Computed values

HSE predicts that a Cl interstitial defect (Cl_i) in C1 N4 Si2 (Aea2) (remark: this charge state isn't settled) has a minimum Cl–C interatomic distance in charge state -3 of 1.87 Å.